First-principles data

Compound  Case  Method  Remark  Result
bare Ru(0001)  band of the symmetric N-H stretch of NH2 bonded to two Ru (one mode per cell) at the reacting site after the step NH3 → NH2* + H* (NH3 dissociates at a bond to H), 1.0 nm² cell  r2SCAN+rVV10  not checked against measurements; the product may have lower forms  surface-normal component of the infrared intensity per cell 1.8 km/mol
bare (111)-oriented iridium surface  N atom (bonded to 3 F, and to Ir of the surface) of intact adsorbed NF3, adsorbed at an areal density of 0.98/nm²  r2SCAN ΔSCF on r2SCAN+rVV10 geometries  its lab check passed, but had no case like this; at best metastable, as a reacted form is lower  N 1s binding energy (referenced to the Fermi level, calibrated to one measured line) 405.07 eV
aluminum nitride (AlN)  Pb substituting for Al, direction-averaged, q = +1, n<sub>def</sub> = 1e20 cm⁻³, carrier-phonon scattering not included  PBEsol (partly with r2SCAN force constants) + T-matrix and Boltzmann transport  the same calculation in r2SCAN missed its lab check on dopants that give free carriers; the defect's scattering is probably a little low; from a small supercell, whose images affect the defect strongly  LTC at 300 K with the defect modelled solely by changes in interatomic force constants 216 W m-1 K-1
gas-phase ion-pair formation e⁻ + PhEt → CH2Ph⁺ + CH3⁻ + e⁻  parent molecule: ethylbenzene  ωB97M-V//ωB97X-D3(BJ)  not checked against measurements  thermochemical threshold at 0 K 10.44 eV
Al impurity at the Σ9 (221)[1-10] symmetric tilt grain boundary in face-centered cubic Rh  solute coverage of one atom per 0.87 nm²  PBEsol  only its sign in r2SCAN was checked against measurements  Rice-Wang change in cleavage work per impurity atom (negative when embrittling), impurity at its minimum-energy site on either cleaved surface -0.44 eV
the aqueous equilibrium [Cu(CH2N5)(H2O)5]⁺ ⇌ [Cu(CH2N5)(OH)(H2O)3] + H2O + H⁺  ligand, in any protonation state: 5-aminotetrazolate  ωB97M-V/C-PCM//B3LYP-D4 with no outer waters and a literature proton hydration energy  the same calculation in ωB97M-V/SMD missed its lab check  pKa (25 °C) 5.3
OH precursor or reactant on an unpassivated cubic TaN (100) surface, distorted  undissociated, 0.65 molecules/nm²  RPBE  the thin slab distorts; the surface is metastable, as it has a lower form  minimum O-Ta distance between adsorbate O and surface Ta 1.97 Å
low-density amorphous SiO<sub>2</sub>  reaction Si-O + HF → Si-F + H-O of one molecule with one Si-O bond, for cleavage of one 1.62 Å bond selected for a low transition-state energy, where the attacked Si has 4 O neighbors and the departing O has 2 Si neighbors, with an Si–O–Si angle of 129°  PBE0-D3(BJ) on r2SCAN+rVV10 geometries  the glass is a bond-switching model  calculated zone-centre energy gap of the cell prior to the molecule's arrival 8.24 eV; calculated cell bandgap at the Γ point with the molecule adjacent, prior to reaction 8.24 eV
bromellite (BeO)  interstitial Co  r2SCAN with HSE06 band edges  a lower state may be missing; less sure for a partly filled d or f shell; a charge may not be stable; the host's gap may be too narrow  (−/2−) double acceptor level above the valence band 8.81 eV; (−/2−) double acceptor level below the conduction band 0.75 eV
am-HfO<sub>2</sub> with a surface OH concentration of 6.7 per nm²  surface Hf atom (bonded to 7 O, and to F of the adsorbate; 4.4 Å below the adsorbate-free surface's top heavy atom; one of 2 alike) beside reacted XeF2 (split into Xe (with no bond to the surface) and 2 × F (on Hf)), adsorbed at an areal density of 0.84/nm²  r2SCAN ΔSCF on r2SCAN+rVV10 geometries  its lab check passed, but had no case like this; one small patch, and a learned potential made the glass; other products may be lower; less sure for a transition metal in a compound  Hf 4f7/2 binding energy shift relative to the substrate peak 0.09 eV; Hf 4f7/2 CLS in the initial-state approximation, relative to the substrate peak 0.05 eV; final-state term of ΔE<sub>B</sub>(Hf 4f7/2) relative to the substrate peak 0.04 eV
gaseous SiHMeCl2⁻  doublet, anion of: dichloro(methyl)silane  ωB97X-D3(BJ)  the ion is at best metastable  angle between the Si–Cl and Si–H bonds 94 °
amorphous MoO<sub>3</sub> surface (4.1 OH nm⁻²) representing the native oxide on Mo relative to the amorphous SiO<sub>2</sub> surface (4.1 OH nm⁻²)  initial uptake of bis(cyclopentadienyl)dimethylhafnium with no inhibitor, 10 Pa precursor partial pressure  transition-state theory on rev-vdW-DF2//r2SCAN+rVV10 (no better than guessing on published processes)  this method missed its lab check on sticking probabilities; first steps on ideal surfaces, not a film's selectivity; one patch of a glass that a learned potential made; the slab has a lower form; this approach missed its lab check on selectivity; uptake on oxidised Mo may be too high  log10 of the uptake rate ratio, surface-oxidized Mo versus SiO<sub>2</sub>, 150 °C 0.0; log10 of the uptake rate ratio, surface-oxidized Mo versus SiO<sub>2</sub>, 250 °C 0.1; log10 of the uptake rate ratio, surface-oxidized Mo versus SiO<sub>2</sub>, 350 °C 0.4